c-C5H5(a) → c-[CCHCHCHCH](a) + H(a) on Mo(111) was studied in harmonic transition-state theory on rev-vdW-DF2 (remark: this method missed its lab check on barriers), where its log10 of the forward rate constant in s⁻¹ (200 °C) equals 4.0, its log10 of the forward rate constant in s⁻¹ (300 °C) equals 5.5, its log10 of the forward rate constant in s⁻¹ (400 °C) equals 6.5 and its log10 of the backward rate constant in s⁻¹ (300 °C, per site at unit coverages) equals 4.0. Within harmonic transition-state theory on r2SCAN+rVV10//rev-vdW-DF2, the reaction C2H4* → 2 CH2* on Ru(10-15) (remark: the same calculation in rev-vdW-DF2 missed its lab check on barriers) is found to have a log10 of the forward rate constant in s⁻¹ (200 °C) of 1.7, a log10 of the forward rate constant in s⁻¹ (300 °C) of 3.8, a log10 of the forward rate constant in s⁻¹ (400 °C) of 5.3, a log10 of the backward rate constant in s⁻¹ (300 °C, per site at unit coverages) of 2.7 and a log10 of the reaction probability per collision from the gas (300 °C) of 0.0. Within harmonic transition-state theory on r2SCAN+rVV10//rev-vdW-DF2, the Cl-transfer step from adsorbed Al(CH₃)Cl₂ to the Ni(111) surface, Al(CH₃)Cl₂* → Al(CH₃)Cl* + Cl* (remark: the same calculation in rev-vdW-DF2 missed its lab check on barriers; a bond is so stretched that an adsorbate may be little more than its pieces) is found to have a log10 of the forward rate constant in s⁻¹ (200 °C) of 11.8, a log10 of the forward rate constant in s⁻¹ (300 °C) of 11.9 and a log10 of the forward rate constant in s⁻¹ (400 °C) of 12.0. Within harmonic transition-state theory on rev-vdW-DF2, the reaction Rh(MeCp)(chd)* → Rh(cyclo[C(CH2)CHCHCHCH])(chd)* + H* on Rh(111) (chd: 1,3-cyclohexadiene) (remark: this method missed its lab check on barriers) is found to have a log10 of the forward rate constant in s⁻¹ (200 °C) of 10.3, a log10 of the forward rate constant in s⁻¹ (300 °C) of 10.7, a log10 of the forward rate constant in s⁻¹ (400 °C) of 11.1, a log10 of the backward rate constant in s⁻¹ (300 °C, per site at unit coverages) of -8.1 and a log10 of the reaction probability per collision from the gas (300 °C) of 0.0. the reaction P2* → 2 P* on Ni-terminated δ-Ni2Si(100) (axes b < a < c) was studied in harmonic transition-state theory on optB88-vdW//rev-vdW-DF2 (remark: the same calculation in rev-vdW-DF2 missed its lab check on barriers; the saddle has no imaginary mode on a rigid slab; the barrier may be too low, as DFT didn't follow the whole path), where its log10 of the forward rate constant in s⁻¹ (200 °C) equals 9.9, its log10 of the forward rate constant in s⁻¹ (300 °C) equals 10.4 and its log10 of the forward rate constant in s⁻¹ (400 °C) equals 10.8. the F-transfer step from adsorbed POF₃ to the Ir(111) surface, POF₃* → PF₂O* + F* was studied in harmonic transition-state theory on optB88-vdW//rev-vdW-DF2 (remark: the same calculation in rev-vdW-DF2 missed its lab check on barriers), where its log10 of the forward rate constant in s⁻¹ (200 °C) equals 9.1, its log10 of the forward rate constant in s⁻¹ (300 °C) equals 9.8, its log10 of the forward rate constant in s⁻¹ (400 °C) equals 10.2, its log10 of the backward rate constant in s⁻¹ (300 °C, per site at unit coverages) equals 3.5 and its log10 of the reaction probability per collision from the gas (300 °C) equals -3.8. the dissociation of adsorbed SiI₃CH₃ into adsorbed CH₃ and SiI₃ on the Si-terminated (112) surface of tetragonal WSi₂ was studied in harmonic transition-state theory on r2SCAN+rVV10//rev-vdW-DF2 (remark: the same calculation in rev-vdW-DF2 missed its lab check on barriers; only an estimate, as no saddle converged), where its log10 of the forward rate constant in s⁻¹ (200 °C) equals -1.7, its log10 of the forward rate constant in s⁻¹ (300 °C) equals 1.0, its log10 of the forward rate constant in s⁻¹ (400 °C) equals 2.9, its log10 of the backward rate constant in s⁻¹ (300 °C, per site at unit coverages) equals -12.0 and its log10 of the reaction probability per collision from the gas (300 °C) equals -9.8. CH₃C(CH₂)CH₃(ads) → CH₃C(CH₂)CH₂(ads) + H(ads) on Al-terminated θ-phase CuAl₂(001) was studied in harmonic transition-state theory on optB88-vdW//rev-vdW-DF2 (remark: the same calculation in rev-vdW-DF2 missed its lab check on barriers), where its log10 of the forward rate constant in s⁻¹ (200 °C) equals 2.6, its log10 of the forward rate constant in s⁻¹ (300 °C) equals 4.6, its log10 of the forward rate constant in s⁻¹ (400 °C) equals 6.0, its log10 of the backward rate constant in s⁻¹ (300 °C, per site at unit coverages) equals 4.5 and its log10 of the reaction probability per collision from the gas (300 °C) equals -4.1. the elementary step CH₃CH(CH₃)NCCH₂* + * → CH₃C(CH₃)NCCH₂* + H* on NiSi₂(111) with Si termination was studied in harmonic transition-state theory on RPBE//rev-vdW-DF2, where its log10 of the forward rate constant in s⁻¹ (200 °C) equals 3.7, its log10 of the forward rate constant in s⁻¹ (300 °C) equals 5.3, its log10 of the forward rate constant in s⁻¹ (400 °C) equals 6.4, its log10 of the backward rate constant in s⁻¹ (300 °C, per site at unit coverages) equals 7.7 and its log10 of the reaction probability per collision from the gas (300 °C) equals -6.5. Within harmonic transition-state theory on optB88-vdW//rev-vdW-DF2, dissociation of adsorbed SiHF₃ into adsorbed SiHF₂ and an adsorbed F atom on Si-terminated PtSi(011) (axes b < a < c) (remark: the same calculation in rev-vdW-DF2 missed its lab check on barriers) is found to have a log10 of the forward rate constant in s⁻¹ (200 °C) of 2.6, a log10 of the forward rate constant in s⁻¹ (300 °C) of 4.2, a log10 of the forward rate constant in s⁻¹ (400 °C) of 5.3, a log10 of the backward rate constant in s⁻¹ (300 °C, per site at unit coverages) of -3.3 and a log10 of the reaction probability per collision from the gas (300 °C) of -8.7. the reaction SiHBr2* → SiHBr* + Br* on Si-terminated ZrSi2(021) (axes c < a < b) was studied in harmonic transition-state theory on optB88-vdW//rev-vdW-DF2 (remark: the same calculation in rev-vdW-DF2 missed its lab check on barriers), where its log10 of the forward rate constant in s⁻¹ (200 °C) equals 7.0, its log10 of the forward rate constant in s⁻¹ (300 °C) equals 8.1, its log10 of the forward rate constant in s⁻¹ (400 °C) equals 8.8 and its log10 of the backward rate constant in s⁻¹ (300 °C, per site at unit coverages) equals 1.8. Within harmonic transition-state theory on r2SCAN+rVV10//rev-vdW-DF2, formation of cyclo[CCHCH(O)CHCH]* and H* from cyclo[CH(O)CHCHCHCH]* on the W(110) facet (remark: the same calculation in rev-vdW-DF2 missed its lab check on barriers) is found to have a log10 of the forward rate constant in s⁻¹ (200 °C) of 5.9, a log10 of the forward rate constant in s⁻¹ (300 °C) of 7.2, a log10 of the forward rate constant in s⁻¹ (400 °C) of 8.1 and a log10 of the backward rate constant in s⁻¹ (300 °C, per site at unit coverages) of 3.7.